{"compound": "magnesium gold titanium germanide MgAu2TiGe2", "space_group": "#160", "system": "(11-20)-oriented surface, 6.4 Å slab", "method": "PBEsol", "E_vac − E_VBM [eV]": 4.5}